First-principles data

Task: estimate the HSE06 ΔSCF on r2SCAN geometries result for an In atom (with a share of the trapped electrons; neighbours O at 2.08, 2.19 and 2.37 Å; nearest metal Ga at 2.71 Å; 2.96 Å from the defect) at an O vacancy holding one H (charge -1; as H on metal; the missing O was bonded to 1 In and 2 Ga; nearest metals Ga at 1.8 Å, Ga at 2.0 Å, Ga at 2.8 Å, In at 3.0 Å and Zn at 3.3 Å) in a-In–Ga–Zn–O with cation ratio In:Ga:Zn = 1:3:2 (remark: not checked against measurements; a learned potential made the glass; metals trap two of the electrons, and in HSE06 such forms are almost never as stable as charge +1; includes a lasting rearrangement of the glass; without the cell's charged background, about 0.2 eV higher per unit of positive charge).
Answer: In 3d core-level shift (CLS) from the mean In binding energy in the pristine film -0.32 eV

Task: estimate the r2SCAN ΔSCF result for a metal with a share of the trapped electrons at interstitial H (charge -1; with two electrons trapped on metals) in InGaZnO4 (amorphous, low density, 4.75 g/cm³) (remark: not checked against measurements; a learned potential made the glass; without the cell's charged background, about 0.2 eV higher per unit of positive charge; some sites may ionize in a larger cell; some sites include a lasting rearrangement of the glass; most sites are probably less stable than at charge +1).
Answer: In 3d ⟨ΔEb⟩ over 32 In sites (zero at the mean In binding energy of the film without defects) -0.59 eV, In 3d binding energy minus its mean value in the defect-free film (minimum over 32 In sites) -1.55 eV, highest In 3d core-level shift among 32 In sites, relative to the mean In 3d binding energy of the defect-free film 0.01 eV, In 3d core-level shift (CLS) averaged over the 6 sites with 2 O as bonded neighbours and referenced to the mean In binding energy in the defect-free film -0.53 eV, In 3d core-level shift (CLS) averaged over the 17 sites with 3 O as bonded neighbours and referenced to the mean In binding energy in the defect-free film -0.58 eV and In 3d core-level shift (CLS) averaged over the 6 sites with 4 O as bonded neighbours and referenced to the mean In binding energy in the defect-free film -0.67 eV